Calculated properties

formula  space group  system  method  remark  result
half-Heusler SnAuMg  #216  -  HSE  not checked against measurements  Sharvin conductance per unit area through the (001) plane 0.629 ×10¹⁵ S/m²; Sharvin conductance per unit area through the (110) plane 0.616 ×10¹⁵ S/m²; Sharvin conductance per unit area through the (111) plane 0.640 ×10¹⁵ S/m²; average Sharvin conductance per unit area over all plane orientations 0.628 ×10¹⁵ S/m²
orthorhombic antipolar ZrO₂ (space group No. 61, Pbca) containing nickel on 9.38% of its cation sites and charge-balancing oxygen vacancies on 4.69% of its O sites  -  zero external stress, random alloy modelled by one Zr₂₉Ni₃O₆₁ SQS  DFT-LDA  not checked against measurements  calculated energy band gap (counting any defect levels) 0.29 eV
breaking of the Si-O bond in a cluster model of SiO₂, Si(OSiH₃)F₂-OSiH₃, on reaction with H₂PO₄⁻ in the aqueous phase  -  3 additional explicit water molecules, 1 M etchant, associative mechanism  PBE0-D3(BJ)/SMD//B3LYP-D4  this method missed its lab check  Gibbs free energy of association of the separated reactants into the reactant complex at 25 °C 27.3 kJ mol⁻¹; ΔG of the first intermediate (adduct) vs. separated reactants at 25 °C 6.8 kJ mol⁻¹; ΔG(separated reactants → transition state 2) for forming the Si–O bond at 25 °C 38.5 kJ mol⁻¹; Gibbs energy ΔG of the 2nd intermediate (addition complex) relative to the infinitely separated reactants at 25 °C 24.7 kJ mol⁻¹; Gibbs free energy of the third intermediate (adduct) relative to the separated reactants at 25 °C 41.4 kJ mol⁻¹; ΔG for forming the fourth intermediate, an adduct, from the isolated reactants at 25 °C 39.2 kJ mol⁻¹
monoclinic Ga₂O₃  -  P_Ga defect, tetrahedrally coordinated Ga site, charge state +2  GGA-PBEsol  -  on-site force constant of P along the softest direction 49.9 eV/Å²; P self-force constant in the principal direction of intermediate stiffness 54.7 eV/Å²; largest eigenvalue of the on-site force-constant matrix of P 57.2 eV/Å²
SiH₂CH₃* → CH₃* + SiH₂* on Si-terminated NiSi₂(111)  -  -  optB88-vdW//rev-vdW-DF2  not checked against measurements  ΔE_rxn (species adsorbed separately) 0.01 eV
bare TiN(100)  -  C atom (bonded to H and 2 C; one of 3 alike) of intact adsorbed (benzene)(1,3-cyclohexadiene)ruthenium, coverage 0.86 per nm²  RPBE ΔSCF on r²SCAN+rVV10 geometries  not checked against measurements; partly dissociated, with a bond stretched by over 18%  core-level C 1s binding-energy shift (relative to C bonded to H, 2 C and Ru in gaseous Ru(C6H6)(chd), 1.42, 1.42 and 2.21 Å from its heavy neighbours, after adding the adsorbate-free surface's work function) -3.27 eV
a-InGaZnO₄ cooled at a rate of 270 × 10¹² K/s  -  O atom (bonded to 1 In and 3 Zn; 3.68 Å from the defect) at interstitial H (charge +1; as a hydroxyl; nearest metals In at 2.7 Å, Zn at 2.8 Å, In at 2.8 Å, In at 3.1 Å and In at 3.1 Å)  r²SCAN  such values missed their lab check; a learned potential made the glass; includes a lasting rearrangement of the glass  ¹⁷O NMR quadrupolar coupling parameter C_Q 1.21 MHz; EFG asymmetry parameter η 0.39
diamond cubic Si  -  Fᵢ defect, defect with full tetrahedral symmetry, q = -1  r²SCAN  may depend on the cell's size and k-points  average F–Si bond length over 4 bonds to the defect F 2.336 angstrom; total spin magnetic moment 0 μ_B
P42/nmc-phase HfO₂ whose cation sites are 18.8% Sm and whose O sites are 4.69% vacant, the vacancies compensating the dopant  -  zero external stress, random alloy modelled by one Hf₂₆Sm₆O₆₁ SQS  HSE  the same calculation in r2SCAN+rVV10 missed its lab check; the tetragonal cell is distorted, and is tetragonal only on average; the cell is held, and may deform if free; nearer to cubic than to tetragonal  mean static relative permittivity at constant strain 28.8; lowest principal low-frequency permittivity at constant strain, electronic plus ionic 25.2; intermediate principal static dielectric constant at constant strain 29.0; ε_max^S (static, largest principal value) 32.2
wet-etch step in which HCl in water breaks the Ge-O bond of the GeO₂ cluster model GeF₃-OGe(OH)₃  -  3 extra explicit H2O, [preassociated etchant] = 1 M, associative mechanism  r²SCAN-D4/SMD//B3LYP-D4  this method missed its lab check  ΔG for forming the fourth intermediate, an adduct, from the isolated reactants at 25 °C -35.1 kJ mol⁻¹; Gibbs energy at 25 °C of the fifth transition state, in which the germanium–oxygen bond breaks, measured from the separate reactants -22.3 kJ mol⁻¹; relative free energy of the product complex (PC) at 25 °C, with the sum of the isolated reactants set to zero -32.8 kJ mol⁻¹
gaseous Rh(hfac)  -  name: (hexafluoroacetylacetonato)rhodium  r²SCAN-D4//ωB97X-D3(BJ)  not checked against measurements  anion VDE 2.07 eV
COS adsorbed on bare cubic TaN(100), distorted  -  coverage 0.65 per nm², intact  r²SCAN+rVV10  the thin slab distorts; the surface is metastable, as it has a lower form; a bond of the surface opens  shortest S(adsorbate)-Ta(surface) bond length 2.37 angstrom; shortest C(adsorbate)-Ta(surface) bond length 2.32 angstrom; shortest O(adsorbate)-Ta(surface) bond length 1.94 angstrom; shortest C(adsorbate)-N(surface) bond length 1.42 angstrom; largest change in C–O bond distance upon adsorption 0.247 angstrom; largest change in S–C bond distance upon adsorption 0.236 angstrom
gas-phase reaction GeMe3(Me-amd) → GeMe3 + Me-amd  -  Me-amd: N,N'-dimethylacetamidinato  a collision-limit estimate on ωB97M(2)//PBE0-D3(BJ)  not checked against measurements  upper bound on log10(k∞/s⁻¹) at 200 °C -17.4; upper bound on log10(k∞/s⁻¹) at 300 °C -10.9; upper bound on log10(k∞/s⁻¹) at 400 °C -6.3
second intermediate in the aqueous cleavage of the Ge-Si bond of GeH2(OH)-SiH3 (a cluster model of SiGe) by F⁻  -  3 further explicit waters, etchant at 1 mol/L, associative path; at this point: with the bond broken and a new group on the center  B3LYP-D4/C-PCM  -  Ge–Si_LG distance (LG: leaving group) 4.284 angstrom; new Ge–F bond length 1.811 angstrom; angle between the newly formed bond and the leaving-group bond 93 deg
third transition state for cleavage of the Si–O bond in the SiO₂ cluster model SiF₃-OSiH₃ by HF₂⁻ in aqueous solution  -  3 further explicit waters, etchant at 1 mol/L, associative path; at this point: H transfer  ωB97M-V/SMD//B3LYP-D4  -  bond order (Wiberg) of the Si–O linkage to the departing fragment 0.44; intrinsic atomic orbital partial charge on the central silicon atom 2.00 e; partial charge on the leaving oxygen from intrinsic atomic orbital analysis -0.91 e
CO₂* → CO* + O* on Mo(110) precovered with 5.3 C/nm²  -  slab area 1.12 × 10⁻¹⁴ cm² per cell  optB88-vdW//rev-vdW-DF2  the same calculation in rev-vdW-DF2 missed its lab check on clean surfaces' barriers; the layer has a lower arrangement that the search missed; the surface itself rearranges; any barrier to entering the layer is left out  transition-state energy relative to the gas-phase reactant -1.76 eV
densified glassy SiO₂  -  one CO2 molecule, single-cell bottleneck, ring: 10 Si + 10 O, centre to nearest atom of unperturbed glass: 1.97 Å, shortest contact: O–O 2.47 Å  transition-state theory on r²SCAN+rVV10  not checked against measurements; the glass is a bond-switching model; uncertain by an order of magnitude or more; a real film may be far more permeable  log10 permeability coefficient (mol m⁻¹ s⁻¹ Pa⁻¹) for that cell at 25 °C, dilute gas -46.9; log10 permeability coefficient (mol m⁻¹ s⁻¹ Pa⁻¹) for that cell at 200 °C, dilute gas -35.6; log10 permeability coefficient (mol m⁻¹ s⁻¹ Pa⁻¹) for that cell at 400 °C, dilute gas -29.8; log10 permeability coefficient (mol m⁻¹ s⁻¹ Pa⁻¹) for that cell at 900 °C, dilute gas -23.8
β-Si3N4  P63/m  interstitial Rh, net spin 1 μB at charge +2 and 2 μB at charge +1  HSE06 + one-dimensional multiphonon theory  other routes probably dominate; such values missed their lab check badly, and real capture can be far faster  direct NMP hole capture cross section, 300 K, charge state +1 6.5e-22 cm²; direct NMP hole capture cross section, 150 K, charge state +1 4.8e-23 cm²; direct NMP hole capture cross section, 450 K, charge state +1 2.1e-21 cm²; hole trapping coefficient at 300 K via direct multiphonon emission, trap charge state +1 prior to capture 7.6e-15 cm³/s; activation energy of the hole capture cross section near 300 K for charge state +1 0.08 eV
NiAl (CsCl prototype) with Al replaced by Co at the Σ5 [001](310) STGB  -  segregant areal density 1.29 nm^-2  LDA + Landauer transport  the same calculation in r2SCAN missed its lab check on pure metals' clean boundaries; the functionals differ widely on the added resistance; what a magnetic solute adds depends strongly on the functional; may not be converged  spin-up channel area-specific resistance 1.10 fΩ m²; specific resistance, ↓ spin channel only 1.48 fΩ m²
monoclinic AlCu  #12  (100) facet, outer planes as cut: Cu/AlCu/Cu/Al at depths of 0.0/1.1/2.2/2.3 Å, axes: 12.1 × 4.1 × 6.9 Å  r²SCAN+rVV10//rev-vdW-DF2  not checked against measurements  surface energy σ (at mid-range chemical potentials) 2.43 J/m2
electron-attachment-induced dissociation of gaseous TeI into I⁻ and a neutral tellurium atom  -  -  r²SCAN-D4//ωB97X-D3(BJ)  not checked against measurements  thermodynamic threshold energy at 0 K -1.11 eV
Mo/1T-HfS₂ monolayer with one upper-face S monovacancy (one Mo atom, no substrate)  -  relaxed adsorption geometry, approach from above, periodic sheet of 47 atoms  r²SCAN+rVV10  -  HOMO energy referenced to vacuum at the atom-bearing face -5.49 eV; lowest unoccupied eigenvalue aligned to the electrostatic vacuum potential on the atom's side -4.66 eV
h-BN  -  Znᵢ defect  HSE  -  distance between Zn and its nearest neighbor N in the +2 charge state 2.21 angstrom; distance between Zn and its nearest neighbor N in the +1 charge state 2.44 angstrom; distance between Zn and its nearest neighbor B in the 0 charge state 2.49 angstrom; distance between Zn and its nearest neighbor B in the -1 charge state 2.05 angstrom
fluorite CoSi₂(111)/CoSi₂(111) interface (Si termination on both sides) with 8.2 × 10¹⁴ F atoms/cm²  -  stack given from the bottom upwards, close-packed rows parallel, two leads in alignment  r²SCAN  an idealized interface; a lower structure may exist  mean net Bader charge on interlayer F -0.94 e; minimum F–Si separation 1.64 angstrom; minimum F–Co separation 2.83 angstrom
elementary step *IrF → *Ir + *F on Ir(211)  -  -  rev-vdW-DF2  this method missed its lab check  E_TS − E_IS, with the adsorbed reactant as initial state 0.82 eV
a free-standing (110) film of 2 cation layers cut from tetragonal (P42/nmc) ZrO2  -  indexed on a 3.6 × 3.6 × 5.2 Å cell, with 2 H2O taken up on each face per 26 Å² cell  PBEsol on r²SCAN+rVV10 geometries  not checked against measurements; sensitive to the arrangement of H  absolute vacuum-level difference between the two surfaces 0.01 eV
MoOCl4 adsorbed on Si-terminated tetragonal MoSi2(112)  -  -  detailed balance with unit sticking on r²SCAN+rVV10//rev-vdW-DF2  the same calculation in rev-vdW-DF2 missed its lab check on binding energies; the surface itself rearranges  desorption rate constant at 200 °C, log10(k/s⁻¹) -16.9; desorption rate constant at 300 °C, log10(k/s⁻¹) -11.0; desorption rate constant at 400 °C, log10(k/s⁻¹) -6.9
the gas-phase reaction TiCp(NMe2)3 + H2 → TiCpH(NMe2)2 + HNMe2  -  -  CCSD(T)//PBE0-D3(BJ)  not checked against measurements  ΔH_rxn at 298 K 75.2 kJ mol⁻¹
V_O with H and F added, near the amorphous SiO₂/amorphous InGaZnO₄ interface  -  1.3 Å into the a-InGaZnO₄ from interface 1  HSE  one site in one model; a lower structure may be missing; not checked against measurements  binding energy (positive if bound) relative to a free H atom and a free F atom (charge +2 before and after) 7.90 eV; binding energy (positive if bound) relative to a free H atom and a free F atom (Fermi level at the VBM of amorphous InGaZnO4) 7.90 eV; binding energy (positive if bound) relative to a free H atom and a free F atom (Fermi level at mid-gap of amorphous InGaZnO4) 7.90 eV; binding energy (positive if bound) relative to a free H atom and a free F atom (Fermi level at the CBM of amorphous InGaZnO4) 7.90 eV
ferroelectric LiTaO3  R3c  Ti on Ta's site, in the growth that favours it most, with chemical potentials relative to the elements of -7.8 eV for Ti and -8.36 eV for Ta  r²SCAN with HSE06 band edges  not checked against measurements  E_f(q = +3, E_F = E_VBM) -1.46 eV; E_f(q = +2, E_F = E_VBM) -0.45 eV; E_f(q = -1, E_F = E_VBM) 3.03 eV; E_f(q = -2, E_F = E_VBM) 7.92 eV; formation energy ΔE_f with the Fermi level at the center of the bandgap 0.31 eV
rhombohedral Rh₃Y₂Ge  #166  geometry optimized at the r²SCAN level  HSE  -  v_F (Fermi-surface average) 6.01 ×10⁵ m/s
an extra K atom in amorphous Ti37Al27C36  -  relaxed from the largest voids, mean over sites  RPBE on r²SCAN geometries  not checked against measurements; a learned potential made the glass; the glass settled further at some sites  heat of solution relative to bulk K 3.09 eV